First-principles data

[B3LYP-D4/C-PCM with 12 explicit outer waters] WO₂(C₄H₃O₆)(OH)(H₂O)²⁻ ion in water solution, octahedral, singlet, ligand bound by 1 alcohol O and 1 carboxyl O, protonated at alcohol O; ligand, in any protonation state: L-tartrate: total number of HBs accepted from the outer solvating waters = 9
[B3LYP-D4/C-PCM with 12 explicit outer waters] aqueous-phase [MoO₂(C₉H₆NO)(OH)(H₂O)], octahedral, singlet, ligand bound by 1 phenolic O and 1 ring N; ligand, in any protonation state: 8-hydroxyquinolinate: total number of HBs accepted from the outer solvating waters = 2
[B3LYP-D4/C-PCM with 12 explicit outer waters] aqueous species VO(C₆H₇O₇)(OH)(H₂O)⁺, octahedral, singlet, ligand bound by 1 alcohol O and 2 carboxyl O, protonated at carboxyl O ×3; ligand, in any protonation state: citrate: total number of HBs accepted from the outer solvating waters = 4
[B3LYP-D4/C-PCM with 12 explicit outer waters] aqueous [WO2(C2H5O2)(OH)(H2O)], octahedral, singlet, ligand bound by 1 alcohol O and 1 alcohol OH, protonated at coordinated alcohol O; ligand, in any protonation state: ethylene glycol: total number of HBs accepted from the outer solvating waters = 4
[B3LYP-D4/C-PCM with 12 explicit outer waters] aqueous-phase [MoO₂(C₂H₅O₂)(OH)(H₂O)], octahedral, singlet, ligand bound by 1 alcohol O and 1 alcohol OH, protonated at coordinated alcohol O; ligand, in any protonation state: ethylene glycol: total number of HBs accepted from the outer solvating waters = 5